{"compound": "Mg4SnSi", "space_group": "P4/mmm, no. 123", "method": "GGA-PBE", "elastic Debye temperature θ_D [K]": 387.1, "experimental value": "Mg2Si0.5Sn0.5 (alloy, Fm-3m): Debye temperature 262 K (polycrystal, calorimetric, Sb-doped; from T3 term counting one oscillator per formula unit, low-temperature heat capacity)"}
{"compound": "Ru2RhPt", "space_group": "P4mm, no. 99", "method": "GGA-PBEsol", "elastic Debye temperature θ_D [K]": 478.5}
{"compound": "WAlB MAB phase", "method": "GGA-PBEsol", "elastic Debye temperature θ_D [K]": 556.2}
{"compound": "Sn", "space_group": "P63/mmc, no. 194", "method": "GGA-PBEsol", "elastic Debye temperature θ_D [K]": 201.3, "experimental value": "Sn (white): Debye temperature 200 K (low temperature limit)"}